Calculated properties

AgInTe2 (space group Ima2) / DFT (r2SCAN) / net magnetization: 0.00 μB/atom